Simulation summary

WC-type TaC (space group P-6m2), (11-20) surface plane, thickness t = 9.1 Å; GGA-PBEsol; specific surface energy 2.85 J/m^2 [observed: TaC (phase not stated): mean surface energy 1.29 J/m² (1373 K)]
WC-type NbN, (11-20) surface plane, thickness t = 4.4 Å; GGA-PBEsol (remark: doubtful: it includes the strain energy of another functional's geometry); specific surface energy 3.22 J/m^2
Nb2Ti3C2N3 (space group Imm2); r²SCAN; mean atomic volume 10.3 A^3/atom
AlGaInP3 (space group P3m1), (11-20) surface plane, thickness t = 8.0 Å; HSE06@PBE; conduction band minimum below the vacuum level 3.82 eV